{"compound": "SiFBr₂⁻ + Br dissociation channel of isolated SiFBr₃⁻", "method": "ωB97M-V//ωB97X-D3(BJ)", "remark": "not checked against measurements", "ΔE of dissociation at 0 K [eV]": 1.90}
{"compound": "silicon (100)-(2×1) whose dimers each hold one OH and one hydrogen, all OH on the same side of the row, after 2.5 OH per nm² are replaced by chlorine", "system": "removal of one surface atom as SiCl(g), 1.18 nm² surface cell", "method": "HSE06//r²SCAN+rVV10", "remark": "not checked against measurements; an upper bound", "removal energy at the easiest site found, with any ligands taken from the surface [eV]": 6.06}
{"compound": "an isolated pair of neutral Al and Os atoms", "system": "lowest electronic state found, head-on collision, by centre-of-mass energy", "method": "scalar-relativistic r²SCAN", "remark": "not checked against measurements", "minimum approach distance at an energy of 300 eV [Å]": 0.788, "minimum approach distance at an energy of 1000 eV [Å]": 0.557, "minimum approach distance at an energy of 3000 eV [Å]": 0.3881}
{"compound": "isolated Sc atom on a suspended pristine 1H-TaS₂ monolayer", "system": "at the first-order saddle point of the penetration path", "method": "rev-vdW-DF2", "out-of-plane distance from the centre plane of the sheet [Å]": 1.04, "Bader partial charge of scandium [e]": 1.59, "local magnetic moment on the Sc atom from Hirshfeld partitioning [μ_B]": 0.00, "total magnetization [μ_B]": 0, "distance of closest approach between Sc and S atoms [Å]": 2.30, "distance of closest approach between Sc and Ta atoms [Å]": 3.02}